Compound; Space group; System; Method; Remark; Result
monoclinic HfO2; P21/c; In on Hf's site next to interstitial H, net spin 1 μB at charge -1 and 0 μB at charge -2, in a metastable form at charge -1; DD-r2SCAN; "one charge is never the lowest (negative U); the pair isn't bound at some charges; the host also self-traps holes; such values missed their lab check"; "vertical photoluminescence energy for hole capture at charge -2 1.63 eV; vertical optical transition energy for hole ionization at q = -1 5.65 eV"
sphalerite zinc selenide; -; germanium-on-zinc substitution, net magnetization 0 μB (q = +2), 1 μB (q = +1); r²SCAN; such energies were too low in their lab check; "vertical emission energy for recombination of a conduction band electron with the defect in charge state +2 0.67 eV; vertical excitation energy from the defect level to the CBM, initial charge state +1 1.70 eV; vertical photoluminescence energy for hole capture at charge +1 0.17 eV; vertical optical transition energy for hole ionization at q = +2 1.21 eV"
rutile TiO2; P42/mnm; Tc on Ti's site, net spin 1 μB at charge +2 and 2 μB at charge +1; DD-r2SCAN; "depends on the cell's size; the host also self-traps holes; such values missed their lab check"; "vertical photoluminescence energy for hole capture at charge +1 0.52 eV; vertical optical transition energy for hole ionization at q = +2 2.29 eV"
silicon-I; -; complex of a substitutional indium dopant and a substitutional sulfur dopant, net magnetization 0 μB (q = +1), 1 μB (q = 0); HSE; such energies were too low in their lab check; "vertical emission energy for recombination of a conduction band electron with the defect in charge state +1 0.14 eV; vertical excitation energy from the defect level to the CBM, initial charge state 0 0.23 eV; vertical photoluminescence energy for hole capture at charge 0 0.91 eV; vertical optical transition energy for hole ionization at q = +1 1.00 eV"